Calculated properties

formula	symmetry	case	theory	theoretical band gap [eV]
COS	R3m	-	r2SCAN+rVV10	4.97
ZrMoSe₃Te	P3m1, trigonal	shear strain of +3% between the [11̄00] and [0001] directions	PBEsol+DMFT	0.00
Bi2STeCl2	P3m1	+1% uniaxial strain along [0001]	rVV10	0.92
KAgO₂	C2/c, monoclinic	-	evGW0@r2SCAN	3.98